DFT results

formula  space group  system  theory  remark  isotropic elastic dipole in charge state -1 with the Fermi level at the VBM (positive for lattice expansion) [eV]
magnesium oxide  Fm-3m  Fe on the Mg site, most favourable atomic arrangement for each defect charge  DD-r²SCAN  the supercell may bias an open shell's anisotropy; not checked against measurements  5.7